According to r²SCAN, Ni$_{2}$W in No. 71 has a λ at the reflectance dip of 560 nm and a dip reflectance of 57 %.

According to r²SCAN+rVV10, C$_{7}$H$_{14}$NNaO$_{9}$P$_{2}$ in No. 2 has a 44 component of the elastic stiffness tensor in Voigt notation of 11.3 GPa, a 55 component of the elastic stiffness tensor in Voigt notation of 9.8 GPa, a 66 component of the elastic stiffness tensor in Voigt notation of 15.4 GPa, a 14 component of the elastic stiffness tensor in Voigt notation of 3.4 GPa, a 15 component of the elastic stiffness tensor in Voigt notation of 0.9 GPa and a 16 component of the elastic stiffness tensor in Voigt notation of 0.0 GPa.

At the r²SCAN+rVV10 level, Cs4Rb3NaH8 in R-3m shows a conduction-band density-of-states effective mass of 0.48 m₀, an effective density of states for electrons at T = 300 K of 8.4e+18 cm⁻³, an energy offset of the second conduction band from the first of 0.32 eV, a hole effective mass of 0.87 m₀, a valence band DOS mass of 0.82 m₀ and a valence band effective density of states N$_{v}$ at 300 K of 1.9e+19 cm⁻³.

At the GW (G₀W₀@r²SCAN) level, LaCuOTe in P4/nmm shows a theoretical E$_{g}$ (direct) of 2.62 eV, a quasiparticle residue at the top of the valence band of 0.75, a QP weight at the CBM of 0.79, a theoretical E$_{g}$ (with SOC) of 2.26 eV and a theoretical E$_{g}$^dir (with SOC) of 2.45 eV. As measured, LaCuOTe (P4/nmm) has a band gap of 2.3 eV (ZrCuSiAs type) and a band gap of 2.31 eV (P4/nmm, 298 K, bulk).

According to r²SCAN, HfSrGeO$_{5}$ in No. 15 has a 11 component of the elastic stiffness tensor in Voigt notation of 169 GPa, a 12 component of the elastic stiffness tensor in Voigt notation of 67.6 GPa, a 13 component of the elastic stiffness tensor in Voigt notation of 56.8 GPa, a 22 component of the elastic stiffness tensor in Voigt notation of 272 GPa, a 23 component of the elastic stiffness tensor in Voigt notation of 82.5 GPa and a 33 component of the elastic stiffness tensor in Voigt notation of 199 GPa.

According to r²SCAN+rVV10, Al$_{2}$Cs$_{4}$S$_{5}$ in No. 2 has a distance between the nearest aluminum and sulfur atoms of 2.21 angstrom and a distance between the nearest cesium and sulfur atoms of 3.28 angstrom.

At the r²SCAN+rVV10 level, InBeKF$_{4}$ in No. 11 shows an effective mass of holes in the b direction of 0.13 m₀ and a m$_{h}$* (∥ a) of 2.0 m₀.

According to r²SCAN, TiRhPtZn in F-43m has an occupation n_3d per Ti atom of 2.8, a titanium 3d band centre (filled states only, Fermi level at zero) of -3.08 eV, an occupation n_4d per Rh atom of 8.5, a rhodium 4d band centre (filled states only, Fermi level at zero) of -3.05 eV, an occupation n_5d per Pt atom of 9.0 and a platinum 5d band centre (filled states only, Fermi level at zero) of -4.39 eV.

At the r²SCAN level, ZnMn$_{7}$N$_{2}$ in No. 123 shows a N(E$_{F}$) of 0.24 per eV per atom.

According to r²SCAN+rVV10, KCaAcCl6 in P-31c has a distance between the nearest calcium and chlorine atoms of 2.73 angstrom, a distance between the nearest actinium and chlorine atoms of 2.89 angstrom and a distance between the nearest potassium and chlorine atoms of 3.11 angstrom.

According to r²SCAN, Zn$_{3}$CuNi$_{2}$ in No. 123 has a spectral width of the indefinite-permittivity range of 0.00 eV and a ⟨ε$_{2}$^inter⟩ (800–2500 nm) of 27.

At the r²SCAN level, K$_{2}$Sb$_{4}$O$_{11}$ in No. 12 shows a r2SCAN-calculated gap in the absence of spin-orbit effects of 2.84 eV.

At the r²SCAN level, TiSn9O20 in C2/m shows a Ti-site V$_{zz}$ of -2.54 ×10²¹ V/m², a Ti-site field-gradient asymmetry parameter of 0.63, a Ti NQCC (absolute value) of 15.2 MHz and a Ti NQR frequency ν$_{NQR}$ (highest line) of 3.11 MHz.

At the r²SCAN level, AuNbTi in No. 11 shows a DOS at the Fermi level (SOC included) of 0.80 per eV per atom.

According to r²SCAN+U, TlMnF$_{4}$·H$_{2}$O in No. 15 has a rigidity modulus of 11.2 GPa, a Young's modulus (Y) of 29.8 GPa, a transverse contraction ratio of 0.32, a density of 5.16 g/cm³, a B of 25.7 GPa and a universal anisotropy index A^U of 2.3.

At the r²SCAN level, Pt$_{4}$Pd$_{3}$Ta in No. 139 shows a (ρλ)_max (worst transport axis) of 26.5 ×10⁻¹⁶ Ω m².